Computed values

HISS run on interstitial O in amorphous In-Ga-Zn-O with an In:Ga:Zn atomic ratio of 3:2:1, EF = E_CBM, μ = ½E(O2) (remark: a learned potential made the glass; not checked against measurements, and a related check on crystals missed) finished: SD of E_form over sites (charge state -2) = 0.28 eV
HSE06//r²SCAN+rVV10 run on a rearranged form of amorphous Si3N4 with F and NH, after adsorbing 1.7 HF per nm², 1.16 nm² cell (remark: a rebuilt layer, which a real surface needn't reach; one patch of a glass that a learned potential made) finished: ΔV_vac relative to the unmodified surface, referenced to the bulk-like potential in the slab interior = -0.37 eV
HSE06 ΔSCF on r²SCAN+rVV10 geometries run on OH/H-terminated Ge(100)-(2×1) (one of each per dimer, all OH on the same side of the dimer row), Ti atom (in Cl3Ti; bonded to 3 Cl, and to O of the surface) of the adsorbed product of the step O-H* + TiCl4 → O-TiCl3* + HCl, adsorption density 0.78 nm⁻² (remark: not checked against measurements; the product may have lower forms; less sure, as electrons probably drifted into a level that the hole pulls down; less sure for a transition metal in a compound) finished: EB(Ti 2p3/2) − EB(Ti 2p3/2 of Ti bonded to 4 Cl in gas-phase TiCl4) = -3.05 eV
r²SCAN+rVV10 on rescaled rev-vdW-DF2 geometries run on subsurface interstitial O under the Si/Ti-terminated C54-TiSi2(131) surface, axes a < b < c, the most weakly bound atom of an adsorbed layer of 9.5 O atoms/nm² (7 per cell), with the others left on the surface, most stable site 2.15 to 4.3 Å deep (remark: the same calculation in rev-vdW-DF2 missed its lab check on pure metals) finished: energy relative to adsorbed O = 2.27 eV
binary-encounter-Bethe (BEB) theory on G0W0 levels//ωB97X-D3(BJ) run on gaseous HfCl2(OEt), name: dichloro(ethoxo)hafnium (remark: not checked against measurements) finished: kiz (Maxwellian, Te = 2 eV) = 7e-16 m³/s, kiz (Maxwellian, Te = 3 eV) = 4.7e-15 m³/s, kiz (Maxwellian, Te = 5 eV) = 2.8e-14 m³/s, kiz (Maxwellian, Te = 10 eV) = 1.4e-13 m³/s
HSE06-D3(BJ)//r²SCAN+rVV10 run on hydroxylated α-cristobalite SiO2(101) with 4.9 single silanols per nm², reaction O-VCl3* + NH3 → O-VCl2(NH2)* + HCl (co-reactant's ligand exchange; following O-H* + VCl4 → O-VCl3* + HCl; the grafted V is bonded to one O and one OH of the surface), surface cell area 1.63 nm² (remark: not checked against measurements) finished: adsorption energy before reaction (negative if bound) = -1.37 eV, energy change on going from the separated reactants to the separated products = 0.49 eV, best-site reaction energy including product desorption, from separated reactants to separated products (best of the sites found) = 0.28 eV, reaction energy ΔE, separated reactants → adsorbed products (before desorption) = 0.23 eV, product desorption energy = 0.26 eV
r²SCAN+rVV10 run on pristine Cu(111), C atom (bonded to 3 H and N; one of 4 alike) of intact adsorbed Mo(NtBu)2(NMe2)2, adsorption density 0.67 nm⁻² finished: shortest C–H bond length = 1.09 Å, longest C–H bond length = 1.10 Å, interatomic distance between bonded C and N atoms = 1.47 Å, z − z(top heavy atom of the adsorbate-free surface) = 2.8 Å
r²SCAN+rVV10 run on bare Ru(0001), band of the skeletal bend at O bonded to C and two Ru (mixed with the Ru-C stretch of CH2 bonded to O and Ru; one mode per cell) at the reacting site after the step OMe* → H2C=O* + H* (earlier: OMe is adsorbed alone), 1.0 nm² cell (remark: such values missed their lab check in r2SCAN+rVV10; the product may have lower forms) finished: ω_harm = 501 1/cm, harmonic vibrational frequency upon H-to-D isotopic substitution = 457 1/cm